Ba2SrCaTa2O9 in P-3m1 | MACE-MPA-0+D3(BJ) (machine-learned potential) (remark: doubtful: the cell and its end members may not have kept one structure) | alloy formation enthalpy from the P-3m1 parent compounds Ba3CaTa2O9 and Sr3CaTa2O9 -4.429 meV/atom